LaThN2Cl [P3m1] was studied in r²SCAN, where its density ρ equals 6.89 g/cm3, its energy above the lowest-energy combination of other phases equals -74 meV/atom and its E$_{coh}$ per atom equals 6.31 eV atom⁻¹.

Within GGA-PBEsol, tetragonal TiSnTe (titanium tin telluride) [P4/nmm, #129] is found to have a density ρ of 7.51 g/cm3 and a N(E$_F$) of 0.38 per eV per atom.

Mg2RuRh [Pmmn] was studied in r²SCAN, where its density ρ equals 6.95 g/cm3, its E$_{coh}$ per atom equals 3.86 eV atom⁻¹ and its N(E$_F$) equals 0.852 per eV per atom.

Within r²SCAN, hexagonal NaPbF$_3$ (sodium lead fluoride) [P6$_3$, #173] is found to have a density ρ of 5.81 g/cm3 and an E$_{coh}$ per atom of 3.96 eV atom⁻¹.

monoclinic SbOCl [P2$_1$/m, #11] was studied in r²SCAN+D4, where its density ρ equals 4.28 g/cm3 and its energy above the lowest-energy combination of other phases equals 22 meV/atom. Experiment gives SbOCl (P21/c) a density of 4.36 g/cm³ (single crystal, X-ray density from cell, X-ray diffraction).

AgHgSI [P212121] was studied in r²SCAN+rVV10, where its density ρ equals 6.73 g/cm3, its energy above the lowest-energy combination of other phases equals -7 meV/atom and its E$_{coh}$ per atom equals 2.37 eV atom⁻¹. In experiments on AgHgSI (high-temperature orthorhombic), the density is 6.7 g/cm³ (X-ray density).

Within r²SCAN+D4, tetragonal YPO$_4$ is found to have a density ρ of 4.29 g/cm3 and an energy above the lowest-energy combination of other phases of -205 meV/atom. Experimentally, it has a density of 4.27 g/cm³ (xenotime).

NaCdAsTe3 [R3m] was studied in r²SCAN, where its density ρ equals 5.31 g/cm3 and its E$_{coh}$ per atom equals 2.40 eV atom⁻¹.

Within GGA-PBEsol, CaSn2N2 [P-3m1] is found to have a density ρ of 5.91 g/cm3.

trigonal Mg$_3$ZrN (magnesium zirconium nitride) [P3m1, #156] was studied in r²SCAN+rVV10, where its density ρ equals 3.23 g/cm3, its energy above the lowest-energy combination of other phases equals 85 meV/atom, its E$_{coh}$ per atom equals 3.97 eV atom⁻¹ and its N(E$_F$) equals 0.25 per eV per atom.

Within GGA-PBE, B2 MgAg [Pm$\bar{3}$m, #221] is found to have a density ρ of 5.91 g/cm3, an energy above the lowest-energy combination of other phases of -70 meV/atom, an E$_{coh}$ per atom of 2.26 eV atom⁻¹ and a N(E$_F$) of 0.29 per eV per atom. Measurements on it find a density of 6.07 g/cm³ (beta', single crystal, 200 K).

orthorhombic CsZnAs (cesium zinc arsenide) [Cmce, #64] was studied in r²SCAN+rVV10, where its density ρ equals 4.75 g/cm3 and its E$_{coh}$ per atom equals 2.41 eV atom⁻¹.